Calculated properties

[r2SCAN+rVV10] SiH4 adsorbed on bare tetragonal SrTiO3(001) with TiO2 termination, coverage 0.83 per nm², intact (remark: not checked against measurements; the real surface's reconstruction is left out): adsorption energy (negative if bound) = -1.39 eV
[rev-vdW-DF2] α-cristobalite SiO2(101) with 4.9 single silanols per nm², band of the symmetric Si-O stretch of O bonded to two Si (mixed with the motion of the slab's own bonds; skeletal bend at Si bonded to C and three O; one mode per cell) at the reacting site after the step O-H* + SiPh(OMe)3 → O-SiPh(OMe)2* + MeOH, 1.6 nm² cell (remark: such values missed their lab check in r2SCAN+rVV10; the product may have lower forms; less sure, as it couples to atoms that were held): harmonic wavenumber = 728 cm-1
[PBE0-D3(BJ)/SMD//B3LYP-D4 with no outer waters] aqueous half-reaction [MoF2(OH)2(H2O)2] + H⁺ + e⁻ ⇌ [MoF2(OH)(H2O)3] (remark: the same calculation in ωB97M-V/SMD missed its lab check; the method's mean absolute error on like measurements is 0.38 V): standard reduction potential vs SHE = -0.28 V
[HSE06] wurtzite Zn0.67Mg0.33O:Ga with 12.5% cation-site substitution and 6.25% of cation sites vacant for charge compensation, stress-free, one quasi-random Zn23Mg16Ga6O48 cell (remark: the same calculation in r2SCAN+rVV10 missed its lab check): optical permittivity perpendicular to c = 3.21, optical permittivity along c = 3.26
[TASK on r2SCAN+rVV10 geometries] shorted metal-ferroelectric-metal structure of Pca2_1 Hf0.5Zr0.5O2(001) with W(110) as top and bottom electrodes, 8 cation planes thick, ordered alloy, bcc W strained to fit the film, abrupt single-domain model, polarization counted from cubic fluorite, with 1/6 O removed for each outermost cation at its top interface, polarized toward the top interface (remark: not checked against measurements): out-of-plane electric field in the film (negative if it opposes the polarization) = 1.0 MV/cm
[harmonic transition-state theory on RPBE//rev-vdW-DF2] *SiICH2CHCH2 → *SiCH2CHCH2 + *I on CoSi2(111) (Si-terminated): log10 of the forward rate constant in s⁻¹ (200 °C) = 9.1, log10 of the forward rate constant in s⁻¹ (300 °C) = 9.8, log10 of the forward rate constant in s⁻¹ (400 °C) = 10.4, log10 of the backward rate constant in s⁻¹ (300 °C, per site at unit coverages) = 3.6
[r2SCAN+rVV10] bare amorphous HfO2, reaction Hf* + Hacac(g) → Hf(acac)* + H* (on O) at a top Hf atom (originally bonded to 5 O), 1.19 nm² cell (remark: not checked against measurements; one patch of a glass that a learned potential made): reaction energy of the ligand's uptake = -3.21 eV
[PBE0-D3(BJ)//ωB97X-D3(BJ)] the gas-phase dissociation TaCl4(NMe2) → TaCl4 + NMe2 (remark: not checked against measurements): bond dissociation energy at 0 K = 3.16 eV
[HSE06-D3(BJ)//r2SCAN+rVV10] (100)-oriented β-ZrF4 surface, ligand transfer F* + Hhfac → hfac* + HF, which hands hfac to a top Zr atom (originally bonded to 6 F), 1.54 nm² cell (remark: not checked against measurements): adsorption energy before reaction (negative if bound) = -1.14 eV, reaction energy (from the separated reactants to the separated products) = -0.51 eV, reaction energy (from the separated reactants to the adsorbed products, before desorption) = -0.88 eV, desorption energy of the gaseous product = 0.37 eV
[r2SCAN+rVV10] bare cubic TaN(100), distorted, HfI4 adsorbed, 1.54 nm² cell (remark: the ideal slab's distortion is peculiar to this cell): shortest distance from the molecule's Hf to the surface's N = 2.07 Å, shortest distance from the molecule's I to the surface's Ta = 2.88 Å, elongation of the molecule's most stretched Hf-I bond on adsorption = 8 %, net Bader charge of the adsorbed molecule = -0.50 e
[r2SCAN] low-density amorphous InGaZnO4 (4.75 g/cm³), H atom (neighbours Ga at 1.63 Å (which has 3 O), In at 2.15 Å (4 O); nearest O at 2.79 and 2.80 Å) at an O vacancy holding one H (charge +1; as H on metal; the missing O was bonded to 2 In and 1 Ga; nearest metals Ga at 1.8 Å, In at 2.3 Å, In at 2.7 Å, Zn at 3.2 Å and In at 3.5 Å) (remark: such values missed their lab check, which had only other elements; a learned potential made the glass): quadrupole coupling C_Q of ²H = 0.065 MHz, field-gradient asymmetry η = 0.24
[PBEsol] a 2-atom Ir cluster on Si(110), with one H on each top Si atom, lowest form found, including any reaction with the surface (remark: the same calculation in r2SCAN+rVV10 missed its lab check; it reacts with the surface, and a lower structure may well be missing): binding energy per atom against isolated adatoms (positive if bound) = 0.82 eV, energy per atom relative to the bulk metal = 0.90 eV, binding energy per atom against free atoms (positive if bound) = 7.47 eV
[PBEsol + Landauer transport] Σ3 (112)[1-10] symmetric tilt grain boundary in fcc Cu (remark: the same calculation in r2SCAN missed its lab check): specific resistance = 0.104 fΩ m², mean electron reflection probability = 10.5 %, Landauer conductance per area = 1.010 ×10¹⁵ S/m²
[rev-vdW-DF2] NH3* → NH2* + H* on the Ni/Si-terminated NiSi(010) surface (lattice parameters b < a < c): N-H distance in the transition state (breaking bond) = 1.46 Å, magnitude of the transition state's imaginary frequency (rigid slab) = 1256 cm-1, net Bader charge on the adsorbate in the transition state = -0.58 e, zero-point correction to the forward barrier = -0.19 eV
[ωB97M-V//ωB97X-D3(BJ)] the gas-phase dissociative electron attachment e⁻ + P(OEt) → P + OEt⁻ (remark: not checked against measurements): thermochemical threshold energy at 0 K = 1.76 eV
[rev-vdW-DF2] the reaction N2H4* → NH2NH* + H* on Rh(111) precovered with 2.0 CH2CHCH2 per nm², 1.01 nm² cell (remark: this method missed its lab check on clean surfaces' barriers; any barrier to entering the layer is left out): energy of the transition state relative to the gas-phase reactant = -0.49 eV
[HSE06 ΔSCF on r2SCAN geometries] amorphous In-Ga-Zn oxide (In:Ga:Zn = 5:1:6), O atom (neighbours In at 2.11 Å (which has 5 O), In at 2.24 Å (6 O), In at 2.25 Å (5 O), In at 2.26 Å (5 O); 3.46 Å from the defect) at interstitial H (charge -1; as H on metal; nearest metals In at 1.9 Å, In at 2.0 Å, In at 2.2 Å, Zn at 2.9 Å and In at 3.5 Å) (remark: not checked against measurements; a learned potential made the glass; usually not the lowest form at this charge; includes a lasting rearrangement of the glass; without the cell's charged background, about 0.2 eV higher per unit of positive charge): core-level O 1s binding-energy shift (relative to its element's mean in the defect-free film) = 0.14 eV
[PBEsol] LuNiAl in P-62m, r2SCAN structure: product ρλ of resistivity and mean free path (constant mean free path, along a) = 18.1 ×10⁻¹⁶ Ω m², product ρλ of resistivity and mean free path (constant mean free path, along c) = 7.32 ×10⁻¹⁶ Ω m², product ρλ of resistivity and mean free path (constant mean free path, from the conductivity's mean over directions) = 12.2 ×10⁻¹⁶ Ω m²
[HSE06 ΔSCF on r2SCAN geometries] a-InGaZnO (In:Ga:Zn = 1:3:2), Zn atom (neighbours O at 1.86, 1.93 and 1.95 Å; nearest metal Ga at 2.91 Å; 3.51 Å from the defect) at interstitial H (charge +1; as a hydroxyl; nearest metals Ga at 2.4 Å, Ga at 2.5 Å, Ga at 2.5 Å, Ga at 2.7 Å and In at 3.2 Å) (remark: not checked against measurements; a learned potential made the glass; without the cell's charged background, about 0.2 eV higher per unit of positive charge): core-level Zn 2p binding-energy shift (relative to its element's mean in the defect-free film) = 0.86 eV
[PBEsol (partly with r2SCAN force constants) + T-matrix and Boltzmann transport] zinc-blende boron phosphide, Sb on the B site (Sb_B), charge +1, 1 unpaired electron, no free-carrier scattering, 1e20 defects/cm³ (remark: the same calculation in r2SCAN missed its lab check on dopants that give free carriers; leaves out scattering by the defect's spin or reorientation; from a small supercell, whose images affect the defect strongly): mean phonon-defect scattering rate from the force-constant change alone (1.5 THz) = 0.15 ns⁻¹, mean phonon-defect scattering rate from the force-constant change alone (2 THz) = 0.53 ns⁻¹, mean phonon-defect scattering rate from the force-constant change alone (3 THz) = 3.8 ns⁻¹, mean phonon-defect scattering rate from the force-constant change alone (4 THz) = 50 ns⁻¹, mean phonon-defect scattering rate from the force-constant change alone (6 THz) = 80 ns⁻¹, mean phonon-defect scattering rate from the force-constant change alone (8 THz) = 110 ns⁻¹
[ωB97X-D3(BJ)] gaseous SnO2⁻, doublet, anion of: tin dioxide: Sn-O distance (center to ligand) = 1.883 Å, O-Sn-O angle = 128 degrees
[r2SCAN] a-InGaZnO (In:Ga:Zn = 4:1:1), In atom (neighbours O at 2.03, 2.06, 2.11, 2.18 and 2.28 Å; nearest metal Ga at 3.30 Å; 2.76 Å from the defect) at interstitial H (charge +1; as a hydroxyl; nearest metals In at 2.7 Å, Ga at 2.7 Å, In at 2.7 Å, In at 2.8 Å and In at 2.9 Å) (remark: not checked against measurements; a learned potential made the glass; without the cell's charged background, about 0.2 eV higher per unit of positive charge; with the core hole its sign may differ): initial-state In 1s binding-energy shift (relative to its element's mean in the defect-free film) = 0.51 eV, initial-state In 1s binding-energy shift (relative to the same atom without the defect) = 0.40 eV
[transition-state theory on r2SCAN+rVV10] H-covered InP(001)-2×2, reaction Si2H6(g) + H* → SiH3* + SiH4(g) (exchange with a surface group; the molecule's Si atom bonds to the surface group's H atom, and the rest of the molecule stays on the surface) at a surface P atom, one H on each dimer, 1.39 nm² cell (remark: not checked against measurements): log10 of the rate of crossing the barrier in s⁻¹ (from the gas at 1 Torr, per free site, 400 °C) = -7.8, log10 of the rate of crossing the barrier in s⁻¹ (from the gas at 1 Torr, per free site, 550 °C) = -5.9, log10 of the rate of crossing the barrier in s⁻¹ (from the gas at 1 Torr, per free site, 700 °C) = -4.5, log10 of the rate constant of crossing the barrier in s⁻¹ (from the adsorbed state, 400 °C) = -0.9, log10 of the rate constant of crossing the barrier in s⁻¹ (from the adsorbed state, 550 °C) = 1.5, log10 of the rate constant of crossing the barrier in s⁻¹ (from the adsorbed state, 700 °C) = 3.2
[r2SCAN] Mo in Im-3m, S on Mo's site at the top of the slip by 1/2[1-11] on (110) (remark: not checked against measurements; the reference site may not be converged): segregation energy (on the site nearest the fault plane, negative if bound) = -1.257 eV, change in the fault energy per 1% of sites (estimated for a dilute random solution) = -68.4 mJ/m²